{"compound": "amorphous Hf2Si2O5N2", "system": "reaction Si-O + HCl → Si-Cl + H-O of one molecule with one Si-O bond, lowest found in a search over such bonds", "method": "r2SCAN+rVV10", "remark": "barely checked against measurements; a learned potential made the glass; probably about 0.2 eV too low, to judge by coupled cluster on molecules; the search is unsure in glasses with a metal; the molecule may have easier ways to react; the attacked bond doesn't fully break; a higher saddle may lie on the way", "transition state energy ETS (referenced to the free gas and pristine glass) [eV]": 0.52}
{"compound": "α-cristobalite SiO2(101) with a surface NH2 density of 4.9 nm⁻²", "system": "etch step (*O)3Si(NH2) + HCl(g) → (*O)2SiCl(NH2) + *OH (HCl breaking the Si-O back bond), 1.63 nm² cell", "method": "r2SCAN+rVV10", "remark": "this method missed its lab check on barriers; a higher saddle may lie on the way; the surface is metastable, as it has a lower form", "barrier height relative to the separated reactants [eV]": 1.06, "Ea (reverse) [eV]": 0.33}
{"compound": "borophosphosilicate glass (BPSG) with 3 B and 2 P atoms per 14 Si atoms (Si28B6P4O75 cell)", "system": "reaction P=O + H2 → P(H)-OH of one molecule with one P=O bond, at one 1.46 Å bond picked as typical, with the attacked P bonded to 4 O, and the double bond's O to 1 P", "method": "r2SCAN on r2SCAN+rVV10 geometries", "remark": "barely checked against measurements; the glass is a bond-switching model; probably about 0.2 eV too low, to judge by coupled cluster on molecules", "transition state energy ETS (referenced to the free gas and pristine glass) [eV]": 2.23, "Ea (from the molecule's lowest state next to the bond) [eV]": 2.24}
{"compound": "amorphous-phase WO3", "system": "reaction W-O + HBr → W-Br + H-O of one molecule with one W-O bond, lowest found in a search over such bonds", "method": "r2SCAN+rVV10", "remark": "barely checked against measurements; a learned potential made the glass; its cells are open ones, with large voids; probably about 0.2 eV too low, to judge by coupled cluster on molecules; the search is unsure in glasses with a metal; the molecule may have easier ways to react; the attacked bond doesn't fully break", "transition state energy ETS (referenced to the free gas and pristine glass) [eV]": -0.23}
{"compound": "amorphous LaAlO3", "system": "reaction Al-O + CH3OH → Al-OCH3 + H-O of one molecule with one Al-O bond, at one 1.78 Å bond picked for a low transition state and for a low product, with the attacked Al bonded to 4 O, and the leaving O to 3 Al and 1 La at angles of 91°, 92° and 175° to the bond", "method": "PBE0-D3(BJ) on r2SCAN+rVV10 geometries", "remark": "barely checked against measurements; a learned potential made the glass; other bonds change too; probably about 0.2 eV too low, to judge by coupled cluster on molecules; the search is unsure in glasses with a metal; the attacked bond doesn't fully break", "transition state energy ETS (referenced to the free gas and pristine glass) [eV]": 0.43, "Ea (from the molecule's lowest state next to the bond) [eV]": 0.41}
{"compound": "amorphous-phase AlN", "system": "reaction Al-N + H2S → Al-SH + H-N of one molecule with one Al-N bond, lowest found in a search over such bonds", "method": "rev-vdW-DF2 on r2SCAN+rVV10 geometries", "remark": "barely checked against measurements; a learned potential made the glass; probably about 0.2 eV too low, to judge by coupled cluster on molecules; the search is unsure in glasses with a metal; the molecule may have easier ways to react; the attacked bond doesn't fully break", "transition state energy ETS (referenced to the free gas and pristine glass) [eV]": 1.84}
{"compound": "amorphous-phase ZnSnO3", "system": "reaction Zn-O + NH3 → Zn-NH2 + H-O of one molecule with one Zn-O bond, at one 1.96 Å bond picked for a low product, with the attacked Zn bonded to 4 O, and the leaving O to 3 Zn and 1 Sn at angles of 98°, 109° and 148° to the bond", "method": "PBE0-D3(BJ) on r2SCAN+rVV10 geometries", "remark": "barely checked against measurements; a learned potential made the glass; other bonds change too; probably about 0.2 eV too low, to judge by coupled cluster on molecules; the search is unsure in glasses with a metal; the attacked bond doesn't fully break; includes a lasting rearrangement of the glass", "transition state energy ETS (referenced to the free gas and pristine glass) [eV]": 1.62}
{"compound": "a-SiO_x with x = 1.75 (simulation cell: Si40O70)", "system": "reaction Si-O + HCl → Si-Cl + H-O of one molecule with one Si-O bond, mean over 3 typical bonds", "method": "rev-vdW-DF2 on r2SCAN+rVV10 geometries", "remark": "barely checked against measurements; the glass is a bond-switching model; probably about 0.2 eV too low, to judge by coupled cluster on molecules", "transition state energy ETS (referenced to the free gas and pristine glass) [eV]": 1.72, "Ea (from the molecule's lowest state next to the bond) [eV]": 1.48}
{"compound": "amorphous-phase MgSiO3", "system": "reaction Mg-O + NH3 → Mg-NH2 + H-O of one molecule with one Mg-O bond, mean over 3 typical bonds", "method": "r2SCAN on r2SCAN+rVV10 geometries", "remark": "barely checked against measurements; a learned potential made the glass; probably about 0.2 eV too low, to judge by coupled cluster on molecules; the search is unsure in glasses with a metal; at some sites the attacked bond doesn't fully break; at some sites a higher saddle may lie on the way", "transition state energy ETS (referenced to the free gas and pristine glass) [eV]": 2.43}
{"compound": "amorphous-phase InGaZnO4", "system": "reaction Ga-O + H2O → Ga-OH + H-O of one molecule with one Ga-O bond, at one 1.84 Å bond picked as typical, with the attacked Ga bonded to 4 O, and the leaving O to 2 Ga and 1 Zn at angles of 115° and 122° to the bond", "method": "PBE0-D3(BJ) on r2SCAN+rVV10 geometries", "remark": "barely checked against measurements; a learned potential made the glass; other bonds change too; probably about 0.2 eV too low, to judge by coupled cluster on molecules; the search is unsure in glasses with a metal; the attacked bond doesn't fully break; a higher saddle may lie on the way", "transition state energy ETS (referenced to the free gas and pristine glass) [eV]": 1.66}
{"compound": "a-SiC:H (42 at.% H, Si40C44H60)", "system": "reaction Si-CH3 + H2S → Si-SH + CH4 of one molecule with one Si-CH3 bond, at one 1.89 Å bond picked for a low product, with the attacked Si bonded to 4 C, and the leaving C to 3 H and 1 Si at angles of 104°, 109° and 122° to the bond", "method": "PBE0-D3(BJ) on r2SCAN+rVV10 geometries", "remark": "barely checked against measurements; the glass is a bond-switching model; probably about 0.2 eV too low, to judge by coupled cluster on molecules; the highest of 2 saddles", "transition state energy ETS (referenced to the free gas and pristine glass) [eV]": 2.02, "Ea (from the molecule's lowest state next to the bond) [eV]": 2.17}
{"compound": "Ge(111), with one H on each top Ge atom", "system": "etch step (*Ge)2GeCl2 + Cl(g) → (*Ge)GeCl3 + *Ge• (Cl• breaking the Ge-Ge back bond; once the site has reacted with 1 HCl), 1.25 nm² cell", "method": "rev-vdW-DF2//r2SCAN+rVV10", "remark": "r2SCAN+rVV10 missed its lab check on barriers; a barrierless path may exist; its electronic state is in doubt; semilocal DFT tends to lower or remove radicals' barriers; without the halogen atom's spin-orbit coupling", "TS energy relative to separated reactants [eV]": -1.95}
{"compound": "PSG with a cation fraction P/(P + Si) of 1/9 (model Si32P4O74)", "system": "reaction Si-O + H2S → Si-SH + H-O of one molecule with one Si-O bond, at one 1.62 Å bond picked as typical, with the attacked Si bonded to 4 O, and the leaving O to 2 Si at an angle of 148° to the bond", "method": "PBE0-D3(BJ) on r2SCAN+rVV10 geometries", "remark": "barely checked against measurements; the glass is a bond-switching model; probably about 0.2 eV too low, to judge by coupled cluster on molecules", "transition state energy ETS (referenced to the free gas and pristine glass) [eV]": 2.29, "Ea (from the molecule's lowest state next to the bond) [eV]": 1.53}
{"compound": "amorphous-phase Na2Si2O5", "system": "reaction Na-O + NH3 → Na-NH2 + H-O of one molecule with one Na-O bond, at one 2.27 Å bond picked for a low transition state, with the attacked Na bonded to 4 O, and the leaving O to 1 Si and 3 Na at angles of 88°, 120° and 139° to the bond", "method": "r2SCAN on r2SCAN+rVV10 geometries", "remark": "barely checked against measurements; a learned potential made the glass; other bonds change too; probably about 0.2 eV too low, to judge by coupled cluster on molecules; the search is unsure in glasses with a metal; includes a lasting rearrangement of the glass; a higher saddle may lie on the way", "transition state energy ETS (referenced to the free gas and pristine glass) [eV]": 0.59}
{"compound": "SiCO glass without hydrogen (carbon content 9 at.%, represented by Si42C10O64)", "system": "reaction Si-C + H2S → Si-SH + H-C of one molecule with one Si-C bond, at one 2.05 Å bond picked for a low transition state, with the attacked Si bonded to 2 O and 2 C, and the leaving C to 4 Si at angles of 100°, 101° and 113° to the bond", "method": "PBE0-D3(BJ) on r2SCAN+rVV10 geometries", "remark": "barely checked against measurements; the glass is a bond-switching model; probably about 0.2 eV too low, to judge by coupled cluster on molecules", "transition state energy ETS (referenced to the free gas and pristine glass) [eV]": 1.49, "Ea (from the molecule's lowest state next to the bond) [eV]": 1.98}
{"compound": "amorphous-phase Zn2SiO4", "system": "reaction Si-O + NH3 → Si-NH2 + H-O of one molecule with one Si-O bond, at one 1.65 Å bond picked for a low product, with the attacked Si bonded to 4 O, and the leaving O to 1 Si and 2 Zn at angles of 119° and 123° to the bond", "method": "rev-vdW-DF2 on r2SCAN+rVV10 geometries", "remark": "barely checked against measurements; a learned potential made the glass; other bonds change too; probably about 0.2 eV too low, to judge by coupled cluster on molecules; the search is unsure in glasses with a metal", "transition state energy ETS (referenced to the free gas and pristine glass) [eV]": 1.64}
{"compound": "amorphous GeSe", "system": "reaction Ge-Ge + CH3OH → Ge-OCH3 + H-Ge of one molecule with one Ge-Ge bond, at one 2.47 Å bond picked as typical, with the attacked Ge bonded to 2 Se and 2 Ge, and the leaving Ge to 2 Se and 2 Ge at angles of 91°, 102° and 151° to the bond", "method": "r2SCAN on r2SCAN+rVV10 geometries", "remark": "barely checked against measurements; a learned potential made the glass; probably about 0.2 eV too low, to judge by coupled cluster on molecules", "transition state energy ETS (referenced to the free gas and pristine glass) [eV]": 2.39, "Ea (from the molecule's lowest state next to the bond) [eV]": 2.73}
{"compound": "amorphous-phase Si2N2O", "system": "reaction Si-N + H2S → Si-SH + H-N of one molecule with one Si-N bond, lowest found in a search over such bonds", "method": "PBE0-D3(BJ) on r2SCAN+rVV10 geometries", "remark": "barely checked against measurements; a learned potential made the glass; probably about 0.2 eV too low, to judge by coupled cluster on molecules; the attacked bond doesn't fully break", "transition state energy ETS (referenced to the free gas and pristine glass) [eV]": 1.01}
{"compound": "amorphous-phase La2Si2O7", "system": "reaction La-O + NH3 → La-NH2 + H-O of one molecule with one La-O bond, at one 2.36 Å bond picked for a low transition state, with the attacked La bonded to 7 O, and the leaving O to 3 La at angles of 109° and 110° to the bond", "method": "r2SCAN+rVV10", "remark": "barely checked against measurements; a learned potential made the glass; other bonds change too; probably about 0.2 eV too low, to judge by coupled cluster on molecules; the search is unsure in glasses with a metal; the attacked bond doesn't fully break", "transition state energy ETS (referenced to the free gas and pristine glass) [eV]": 0.23, "Ea (from the molecule's lowest state next to the bond) [eV]": 0.25}
{"compound": "amorphous-phase GeSe2", "system": "reaction Se-Se + CH3OH → Se-OCH3 + H-Se of one molecule with one Se-Se bond, lowest found in a search over such bonds", "method": "PBE0-D3(BJ) on r2SCAN+rVV10 geometries", "remark": "barely checked against measurements; a learned potential made the glass; probably about 0.2 eV too low, to judge by coupled cluster on molecules; a higher saddle may lie on the way", "transition state energy ETS (referenced to the free gas and pristine glass) [eV]": 1.44}
{"compound": "amorphous Ga2O3", "system": "reaction Ga-O + H2 → Ga-H + H-O of one molecule with one Ga-O bond, at one 1.92 Å bond picked as typical, with the attacked Ga bonded to 5 O, and the leaving O to 3 Ga at angles of 113° and 115° to the bond", "method": "r2SCAN on r2SCAN+rVV10 geometries", "remark": "barely checked against measurements; a learned potential made the glass; probably about 0.2 eV too low, to judge by coupled cluster on molecules; the search is unsure in glasses with a metal; reducing the cations instead may be far more favourable; a higher saddle may lie on the way", "transition state energy ETS (referenced to the free gas and pristine glass) [eV]": 2.27, "Ea (from the molecule's lowest state next to the bond) [eV]": 1.53}
{"compound": "amorphous-phase Si4O5N2", "system": "reaction Si-N + HCl → Si-Cl + H-N of one molecule with one Si-N bond, at one 1.84 Å bond picked for a low product, with the attacked Si bonded to 3 O and 1 N, and the leaving N to 3 Si at angles of 110° and 142° to the bond", "method": "rev-vdW-DF2 on r2SCAN+rVV10 geometries", "remark": "barely checked against measurements; a learned potential made the glass; probably about 0.2 eV too low, to judge by coupled cluster on molecules", "transition state energy ETS (referenced to the free gas and pristine glass) [eV]": 1.74, "Ea (from the molecule's lowest state next to the bond) [eV]": 0.14}
{"compound": "low-k organosilicate glass (SiCOH) with a 1:1 CH3:Si ratio (Si22C22O33H66 supercell)", "system": "reaction Si-O + H2S → Si-SH + H-O of one molecule with one Si-O bond, lowest found in a search over such bonds", "method": "rev-vdW-DF2 on r2SCAN+rVV10 geometries", "remark": "barely checked against measurements; the glass is a bond-switching model; probably about 0.2 eV too low, to judge by coupled cluster on molecules", "transition state energy ETS (referenced to the free gas and pristine glass) [eV]": 1.22}
{"compound": "amorphous-phase GeS2", "system": "reaction Ge-S + NH3 → Ge-NH2 + H-S of one molecule with one Ge-S bond, lowest found in a search over such bonds", "method": "r2SCAN on r2SCAN+rVV10 geometries", "remark": "barely checked against measurements; a learned potential made the glass; probably about 0.2 eV too low, to judge by coupled cluster on molecules; the attacked bond doesn't fully break", "transition state energy ETS (referenced to the free gas and pristine glass) [eV]": -0.06}